Calculated properties

We ran PBEsol+DMFT on a neutral missing S atom (next to 1 Mn) in monoclinic MnTe2S6 [C2/m] (27-atom cell) and found that its largest paramagnetic-state d-shell local moment at long times is 4.011 μ_B and its maximum short-time (τ = 0) d-shell moment is 4.130 μ_B.

We ran PBEsol+DMFT on orthorhombic ordered Mo0.5W0.5Cl3Br [Imm2] and found that its largest paramagnetic-state d-shell local moment at long times is 1.347 μ_B and its maximum short-time (τ = 0) d-shell moment is 2.025 μ_B.

When Nb substituting for W (site 1 of 2) in orthorhombic W2MoVTe8 [Pmm2] (1 in 4) is calculated with PBEsol+DMFT, the largest paramagnetic-state d-shell local moment at long times is 0.862 μ_B and the maximum short-time (τ = 0) d-shell moment is 2.050 μ_B.

We ran PBEsol+DMFT on Li substituting for Co in cubic Co2FeSi [Fm-3m] (1 in 16) and found that its largest paramagnetic-state d-shell local moment at long times is 2.450 μ_B and its maximum short-time (τ = 0) d-shell moment is 2.672 μ_B.

We ran PBEsol+DMFT on monoclinic Cu4MnTe3Se [Cm] and found that its largest paramagnetic-state d-shell local moment at long times is 3.812 μ_B and its maximum short-time (τ = 0) d-shell moment is 3.925 μ_B.

We ran PBEsol+DMFT on monoclinic ZrVS4(010) [Pc] (12.0 Å film) and found that its largest paramagnetic-state d-shell local moment at long times is 1.943 μ_B and its maximum short-time (τ = 0) d-shell moment is 2.382 μ_B.

When As substituting for Ge in tetragonal YCoRuGe2 [I-4m2] (25% As) is calculated with PBEsol+DMFT, the largest paramagnetic-state d-shell local moment at long times is 0.098 μ_B and the maximum short-time (τ = 0) d-shell moment is 1.449 μ_B.

When hexagonal CuAuO2 [P6_3/mmc] is calculated with PBEsol+DMFT, the largest paramagnetic-state d-shell local moment at long times is 0.676 μ_B, the maximum short-time (τ = 0) d-shell moment is 0.972 μ_B and the QP mass enhancement is 2.490.

When Ti substituting for Co in B2 CoSi (25% Ti) is calculated with PBEsol+DMFT, the largest paramagnetic-state d-shell local moment at long times is 0.230 μ_B and the maximum short-time (τ = 0) d-shell moment is 1.668 μ_B.

We ran PBEsol+DMFT on Fe substituting for Ni in hexagonal Sr2NiCuSb2 [P-6m2] (1 in 4) and found that its largest paramagnetic-state d-shell local moment at long times is 2.761 μ_B and its maximum short-time (τ = 0) d-shell moment is 2.843 μ_B.

When Pt substituting for Ru (7-fold site) in Ru3Co4Ge2Si2 [P3m1] (1 in 9) is calculated with PBEsol+DMFT, the largest paramagnetic-state d-shell local moment at long times is 1.065 μ_B and the maximum short-time (τ = 0) d-shell moment is 1.700 μ_B.

When cubic MnAu2Ga(110) [Fm-3m] (4.5 Å film) is calculated with PBEsol+DMFT, the largest paramagnetic-state d-shell local moment at long times is 4.019 μ_B and the maximum short-time (τ = 0) d-shell moment is 4.086 μ_B.

When rhombohedral RbCrSe2(11-20) [R3m] (7.6 Å film) is calculated with PBEsol+DMFT, the largest paramagnetic-state d-shell local moment at long times is 3.257 μ_B and the maximum short-time (τ = 0) d-shell moment is 3.450 μ_B.

We ran PBEsol+DMFT on a sheet of MnCoNiSe3 [P21/m] (2 layers) and found that its largest paramagnetic-state d-shell local moment at long times is 3.387 μ_B and its maximum short-time (τ = 0) d-shell moment is 3.613 μ_B.

We ran PBEsol+DMFT on tetragonal CrAg8 [I4/mmm] and found that its largest paramagnetic-state d-shell local moment at long times is 4.604 μ_B and its maximum short-time (τ = 0) d-shell moment is 4.650 μ_B.

We ran PBEsol+DMFT on tetragonal ordered Fe2CoSn0.5Si0.5 [P-4m2] and found that its largest paramagnetic-state d-shell local moment at long times is 2.515 μ_B and its maximum short-time (τ = 0) d-shell moment is 2.717 μ_B.